## low-density amorphous SiO2, one Ar atom, most stable site in a single supercell, center 3.39 Å from the nearest unperturbed host atom, shortest guest–host distance d(Ar–O) = 3.40 Å, static
r2SCAN+rVV10 results
remark: the glass is a bond-switching model
Bader charge of Ar: 0.00 e
largest displacement of an atom of the glass: 0.01 Å
strain energy of the glass: 0.00 eV